Simulation summary

compound	space group	case	theory	theoretical E_g [eV]
C8H10	Pbca	-1.5% isotropic strain within the (100) plane	HSEsol	6.89
K2MgIBr3	Immm	at 1.5 GPa	SCAN0	5.84